At the DFT (r2SCAN) level, amorphous Lu0.9Zr0.1O1.55 on GaN (remark: a learned potential made the glass) shows an insulator density of 8.884 g/cm³ and an insulator's optical permittivity of 3.756. At the DFT (r2SCAN) level, the amorphous La₀.₈Y₀.₂O₁.₀₉N₀.₂₇/InAs heterojunction (remark: a learned potential made the glass; this method failed its lab check) shows an insulator density of 5.688 g/cm³ and an insulator's optical permittivity of 4.686. At the DFT (r2SCAN) level, the amorphous PTaO₅/WSe₂ monolayer heterojunction (remark: a learned potential made the glass; this method failed its lab check) shows an insulator density of 4.313 g/cm³ and an insulator's optical permittivity of 2.860. At the DFT (r2SCAN) level, the amorphous Al₀.₆Ge₀.₄O₁.₇/4H-SiC heterojunction (remark: a learned potential made the glass) shows an insulator density of 3.265 g/cm³ and an insulator's optical permittivity of 2.612. According to DFT (r2SCAN), the amorphous Ge₀.₆Al₀.₄O₁.₃₁N₀.₃₃/4H-SiC heterojunction (remark: a learned potential made the glass) has an insulator density of 3.591 g/cm³ and an insulator's optical permittivity of 2.921. At the DFT (r2SCAN) level, the amorphous ZrN₀.₅₂O₁.₂₂/Si heterojunction (remark: a learned potential made the glass; this method failed its lab check) shows an insulator density of 5.437 g/cm³ and an insulator's optical permittivity of 5.655. According to DFT (r2SCAN), the amorphous Zr₀.₇Al₀.₃O₁.₃₅N₀.₃₄/GaN heterojunction (remark: a learned potential made the glass) has an insulator density of 4.808 g/cm³ and an insulator's optical permittivity of 4.644. According to DFT (r2SCAN), the amorphous Al₀.₆Mg₀.₄O₁.₃/Si heterojunction (remark: a learned potential made the glass; this method failed its lab check) has an insulator density of 2.862 g/cm³ and an insulator's optical permittivity of 2.675. At the DFT (r2SCAN) level, the amorphous Ta₀.₇La₀.₃O₁.₆N₀.₄/4H-SiC heterojunction (remark: a learned potential made the glass) shows an insulator density of 7.345 g/cm³ and an insulator's optical permittivity of 4.604. At the DFT (r2SCAN) level, the amorphous Mg₀.₉Y₀.₁O₁.₀₅/GaN heterojunction (remark: a learned potential made the glass) shows an insulator density of 3.203 g/cm³ and an insulator's optical permittivity of 3.020. According to DFT (r2SCAN), amorphous Hf0.6Al0.4O1.8 on Si (remark: a learned potential made the glass; this method failed its lab check) has an insulator density of 6.799 g/cm³ and an insulator's optical permittivity of 3.499. According to DFT (r2SCAN), the amorphous Zr₀.₈Sm₀.₂O₁.₃₈N₀.₃₅/4H-SiC heterojunction (remark: a learned potential made the glass) has an insulator density of 5.705 g/cm³ and an insulator's optical permittivity of 5.038.